DFT results

Q: What does PW6B95-D3(BJ)//ωB97X-D3(BJ) give for the gas-phase ligand-exchange reaction Ta(CH3)3Cl2 + Ga(CH3)3 → Ta(CH3)4Cl + Ga(CH3)2Cl (remark: not checked against measurements; a lower saddle may exist)?
A: The enthalpy of the singlet transition state for step 1 of 2 relative to the separated reactants at 298 K is 7.4 kJ mol⁻¹.

Task: estimate the PW6B95-D3(BJ)//ωB97X-D3(BJ) result for the gas-phase oxidative addition Rh(EtCp) + H2S → RhH(EtCp)(SH) (remark: the same calculation in ωB97M-V missed its lab check on activation energies).
Answer: relative enthalpy of the triplet transition state for step 2 of 2 at 298 K (separated reactants = 0) -90.0 kJ mol⁻¹

Q: What does PW6B95-D3(BJ)//ωB97X-D3(BJ) give for the gas-phase ligand exchange Ir(EtCp)(cod) + AlH3 → IrH(cod) + AlH2(EtCp) (cod: 1,5-cyclooctadiene) (remark: not checked against measurements; one step's saddle wasn't found in DFT)?
A: The enthalpy of the singlet transition state for step 1 of 2 relative to the separated reactants at 298 K is 23.1 kJ mol⁻¹.

Task: estimate the PW6B95-D3(BJ)//ωB97X-D3(BJ) result for the gas-phase ligand exchange Ir(EtCp)(CO)2 + AlCl3 → IrCl(CO)2 + Al(EtCp)Cl2 (remark: not checked against measurements).
Answer: enthalpy of the singlet transition state for step 2 of 2 relative to the separated reactants at 298 K 19.9 kJ mol⁻¹

Q: What does r²SCAN-D4//ωB97X-D3(BJ) give for the gas-phase ligand-exchange reaction WOF4 + In(CH3)3 → WO(CH3)F3 + In(CH3)2F (remark: not checked against measurements)?
A: The enthalpy of the singlet transition state for step 2 of 2 relative to the separated reactants at 298 K is 10.1 kJ mol⁻¹.

Q: What does r²SCAN-D4//ωB97X-D3(BJ) give for the gas-phase ligand-exchange reaction Ti(CH3)Cl3 + Al(C2H5)3 → Ti(C2H5)Cl3 + Al(C2H5)2(CH3) (remark: not checked against measurements)?
A: The enthalpy of the singlet transition state for step 1 of 2 relative to the separated reactants at 298 K is 10.1 kJ mol⁻¹.

Q: What does PW6B95-D3(BJ)//ωB97X-D3(BJ) give for the gas-phase ligand exchange Ir(Me-amd)(CO)2 + AlCl3 → IrCl(CO)2 + Al(Me-amd)Cl2 (Me-amd: N,N'-dimethylacetamidinate) (remark: not checked against measurements)?
A: The enthalpy of the singlet transition state for step 1 of 2 relative to the separated reactants at 298 K is -118.2 kJ mol⁻¹.

Task: estimate the r²SCAN-D4//ωB97X-D3(BJ) result for the protonolysis reaction RhF6(g) + CH3SH(g) → Rh(CH3S)F5(g) + HF(g) (remark: the same calculation in ωB97M-V missed its lab check on activation energies; DFT didn't confirm the whole path).
Answer: enthalpy of TS 2 of 2 at 298 K relative to the separated reactants, quartet surface -108.9 kJ mol⁻¹